ordered Ga0.5Al0.5N in P3m1, #156, P3m1 order with 50% unlike pairs by PET-OMat-S (machine-learned potential) → energy relative to the P3m1 order with 33% unlike pairs 0.521 meV/atom
Ga2AlN3 in P3m1, P3m1 order with 17% unlike pairs by r2SCANh (remark: doubtful: it includes the strain energy of another functional's geometry) → energy relative to the P3m1 order with 33% unlike pairs -0.501 meV/atom
Zn3S2Se in P63mc by PET-OMat-S (machine-learned potential) → energy relative to the P3m1 order with 33% unlike pairs -0.017 meV/atom
ordered Mg0.5Zn0.5O in P3m1, #156, P3m1 order with 50% unlike pairs by PBE → energy relative to the P3m1 order with 33% unlike pairs -2.435 meV/atom